formula & case & functional & remark & energy of the vertical 0 → -1 charge transition level measured from the valence band edge of amorphous Al2O3 [eV] & lattice relaxation energy following the vertical 0 → -1 transition [eV] & energy of the vertical -1 → 0 charge transition level measured from the valence band edge of amorphous Al2O3 [eV] & lattice relaxation energy following the vertical -1 → 0 transition [eV] & configuration-coordinate difference ΔQ between the 0 and -1 charge states [amu^½ Å] \\
\hline
interstitial hydrogen near the interface between amorphous Al2O3 and the underlying amorphous SiO2 & site in a-Al2O3 at 2.5 Å from interface no. 2, bound to 1 O in the +1 state and to 2 Al in the -1 state & HSE06 & one site in one model; a metastable level; this method missed its lab check; includes rebonding & 5.89 & 3.81 & -0.10 & 2.19 & 9.6 \\